Computed values

[LAK on r2SCAN geometries] non-crystalline In–Ga–Zn oxide with [In]:[Ga]:[Zn] = 5:1:3, In atom (bonded to 6 O; 2.97 Å from the defect) at an O vacancy holding one H (charge -1; as H on metal; the missing O was bonded to 2 In, 1 Ga and 1 Zn; nearest metals Ga at 2.0 Å, In at 2.2 Å, In at 2.2 Å, Zn at 2.3 Å and In at 3.4 Å) (remark: such values missed their lab check, which had only other elements; a learned potential made the glass; it may ionize in a larger cell; metals trap two of the electrons, and in HSE06 such forms are almost never as stable as charge +1): ¹¹⁵In C_Q = 127 MHz
[r2SCAN+rVV10] unsupported (110) nanosheet comprising 6 cationic layers of t-Hf0.5Zr0.5O2 (P42/nmc), indexed on a 3.6 × 3.6 × 5.2 Å cell, Hf and Zr in alternate planes, at +1.5% biaxial strain, bare, held to its symmetry (remark: not checked against measurements): total energy of the uncleaved crystal at matching strain relative to that of undeformed monoclinic bulk (space group P21/c) = 114.6 meV per cation
[HSE06 ΔSCF on r2SCAN+rVV10 geometries] non-crystalline InGaZnO4 carrying 6.9 OH per nm² of surface, surface O atom (bonded to Ga, and to Si of the adsorbate; level with the adsorbate-free surface's top heavy atom) beside the adsorbed product of the step O-SiH3* + H2O → O-SiH2(OH)* + H2 (earlier: SiH3(NiPr2) binds at O-H and loses NiPr2 as HNiPr2), θ = 0.86 nm⁻² (remark: its lab check passed, but had no case like this; one small patch, and a learned potential made the glass; the surface is metastable, as it has a lower form; the product may have lower forms): EB(O 1s) (adsorbate-free surface E_vac = 0, calibrated to one experimental line) = 536.05 eV, XPS chemical shift of O 1s from the substrate component = 1.51 eV
[HISS] F on O's site in amorphous In-Ga-Zn oxide (In:Ga:Zn = 3:1:1), at an O site originally bonded to In at 2.10 Å, In at 2.18 Å, In at 2.23 Å, In at 2.40 Å (remark: a learned potential made the glass; not checked against measurements; one site in one model): trap depth Ec − Et (+1/−1) = -1.05 eV
[ωB97X-D3(BJ)] gaseous CoS⁻, quintet, anion of: cobalt monosulfide (remark: a ground state's spin is unsure): Co–S separation = 2.054 angstrom
[r²SCAN] α-alumina, vacancy–carbon defect pair (v_O–C_Al), charge +3, C1 symmetry, local vibrational mode: the highest of 3: fraction of the mode's kinetic energy localized on the defect's C atom = 0.74, KE(O)/KE(mode) for O at 1.29 Å from defect C (higher ratio of 2 such atoms) = 0.15, fractional contribution to the mode's kinetic energy from the smaller contributor of 2 oxygen atoms 1.29 Å from the defect's carbon = 0.07, inclination to the c axis of the motion of the carbon atom in the defect = 88 degrees
[HSE06 on r2SCAN+rVV10 geometries] antipolar Pbca phase of HfO2 with 3.12% C substitution on the cation sublattice, fully relaxed, single Hf31CO64 SQS (remark: not checked against measurements): total energy difference with respect to the polar Pca2_1 polymorph = -9.8 meV per formula unit
[ωB97M-V//ωB97X-D3(BJ)] Ag–Br bond cleavage on electron attachment to gas-phase AgBr giving Br⁻ and neutral Ag (remark: not checked against measurements): thermochemical threshold Eth(0 K) = -0.37 eV
[scalar-relativistic r2SCAN] scandium–niobium neutral-atom pair in isolation, lowest-lying state found, taken as positive with the positive pole at Nb: dipole moment with the atoms 0.6 Å apart = 2.48 D, dipole moment with the atoms 0.7 Å apart = 2.46 D, dipole moment with the atoms 0.8 Å apart = 2.20 D, dipole moment with the atoms 0.9 Å apart = 1.44 D, dipole moment with the atoms 1 Å apart = 0.62 D, dipole moment with the atoms 1.1 Å apart = 0.69 D
[r2SCAN+rVV10] initially clean Ge(100)-p(2×2) with buckled dimers after adsorption of 1.6 O atoms per nm², reaction O(g) → O(surface), 1.28 nm^2 surface supercell (remark: this method missed its lab check on metals; a rebuilt layer, which a real surface needn't reach): avg. reaction energy, zero to current coverage = -5.42 eV
[harmonic transition-state theory on r2SCAN+rVV10//rev-vdW-DF2] reaction Al(dmap)I2* → Al(dmap)I* + I* on Al/Ni-terminated NiAl(110), dmap: 1-dimethylamino-2-propoxide (remark: the same calculation in rev-vdW-DF2 missed its lab check on barriers; the barrier may be far too high, as the path may not begin at the reactant's lowest pose; the path may not begin at the reactant's pose; no saddle was found on the path): log10 of the reverse rate coefficient in s⁻¹ per surface site at 300 °C, for unit coverages of the reacting species = -0.7, log10 of the reaction probability per gas-surface collision at 300 °C = 0.0
[DD-PBE0] molecule of O2 occupying an interstice in an amorphous oxide of In and Zn in the atomic ratio 1:3, at a site beside a void where it rests at charge 0 as a triplet O2 molecule, with O bonded to Zn at 2.36 Å, and O bonded to Zn at 2.31 Å (remark: a learned potential made the glass; not checked against measurements, and a related check on crystals missed; one site in one model; includes a lasting rearrangement of the glass): effective Hubbard correlation energy U of the defect = 0.45 eV
[HSE06] β-gallium oxide (C2/m), hydrogen–hydrogen defect pair (H_i–H_i), most stable configuration of each charge state (remark: not checked against measurements): relaxation volume ΔV_rel of the 0 charge state = 6.8 Å^3, slope of the defect formation energy versus biaxial strain in the (001) plane (tensile positive) for charge state 0 = -127 meV/%, dE_f/dε (uniaxial stress ∥ [100], tensile ε > 0, q = 0) = -56 meV/%
[RPBE//rev-vdW-DF2] the reaction MoO2NCl* → MoO2Cl* + N* on Mo/N-terminated β-Mo2N(001): forward barrier Ea,fwd, referenced to the adsorbed reactant = 0.77 eV
[r2SCAN+rVV10] wurtzite AlN co-doped with Mg (16.7% of cation sites) and Hf (16.7% of cation sites), fully relaxed, single Al32Mg8Hf8N48 SQS: c-axis longitudinal acoustic velocity with piezoelectric stiffening = 7.71 km s⁻¹
[r²SCAN] ruthenium aluminide (Pm-3m), pure shear stress on the (112) plane in the [11-1] direction (remark: run without spin, though a magnetic state lies lower at the highest stress): lowest phonon frequency at 14% shear strain (small-supercell wavevectors, translational modes excluded, negative if imaginary) = 2.68 THz, lowest phonon frequency at 17.5% shear strain (small-supercell wavevectors, translational modes excluded, negative if imaginary) = 1.85 THz
[ωB97X-D3(BJ)] gaseous LaH(vinyl)2⁺, doublet, rearranged, cation of: hydridodivinyllanthanum: minimum interatomic separation between La and H = 2.052 angstrom
[harmonic transition-state theory on optB88-vdW//rev-vdW-DF2] MoO2Cl2* → MoOCl2* + O* on Mo(110) already carrying 5.3 × 10¹⁴ H adatoms/cm², cell cross-section 1.12 nm^2 (remark: the same calculation in rev-vdW-DF2 missed its lab check on clean surfaces' barriers; it may split as it lands; may be too fast, as any rise to the separated fragments isn't counted): log10(kf/s⁻¹) at 200 °C = 10.0, log10(kf/s⁻¹) at 300 °C = 10.6, log10(kf/s⁻¹) at 400 °C = 11.0
[DD-r2SCAN] monoclinic HfO2 (P21/c), Te on O's site, in its lowest form at each charge (remark: not checked against measurements): lowest eigenvalue of the elastic dipole tensor in charge state 0 (positive for lattice expansion) = 5.9 eV, intermediate principal elastic dipole component, charge 0 (sign convention: positive = expansive) = 19.4 eV, maximum eigenvalue of the elastic dipole tensor Pij for q = 0 (positive = expansive) = 42.3 eV
[HSE06 on r2SCAN geometries] non-crystalline In–Ga–Zn oxide with [In]:[Ga]:[Zn] = 2:2:1, Ga atom (bonded to 4 O; 2.86 Å from the defect) at interstitial H (charge +1; as a hydroxyl; nearest metals Zn at 2.3 Å, Zn at 2.5 Å, In at 2.7 Å, Ga at 2.9 Å and Ga at 3.0 Å) (remark: such values missed their lab check; a learned potential made the glass; includes a lasting rearrangement of the glass): NQCC C_Q for Ga-71 = 22.3 MHz
[r2SCAN+rVV10] α-cristobalite SiO2(101) with a single-silanol density of 4.9 nm⁻², band of the rock of CH3 bonded to Si (the lower in wavenumber of 2 such; one mode per cell) at the reacting site after the step O-H* + SiMe2(NMe2)2 → O-SiMe2(NMe2)* + HNMe2, supercell cross-section 1.6 nm² (remark: such values missed their lab check in r2SCAN+rVV10; the product may have lower forms): harmonic frequency ω = 741 1/cm, harmonic wavenumber ν̃ of the deuterated analogue (D instead of H) = 577 1/cm
[HSE06] 3C-SiC (F-43m), Ru on Si's site, in its lowest form at each charge (remark: not checked against measurements): triply degenerate eigenvalue of the elastic dipole tensor (q = 0, > 0 for dilatation of the crystal) = 7.5 eV
[rev-vdW-DF2//r2SCAN+rVV10] Ru(0001) surface carrying 11.9 adsorbed hydrogen atoms per nm², with no termination before adsorption, reaction 1/2 H2(g) → H(surface), 0.76 nm^2 surface supercell (remark: r2SCAN+rVV10 missed its lab check): avg. reaction energy, zero to current coverage = -0.57 eV, mean reaction energy between 7.9 nm⁻² and this coverage = -0.54 eV
[scalar-relativistic r2SCAN] bromine–hafnium neutral-atom pair in isolation, lowest state found, V(r)/(Z_1Z_2e²/4πε_0r) (remark: not checked against measurements; lacks spin-orbit coupling, which matters here): interatomic screening function at 1.8 Å separation = 0.000129, interatomic screening function at 2 Å separation = -0.000116, interatomic screening function at 2.2 Å separation = -0.000241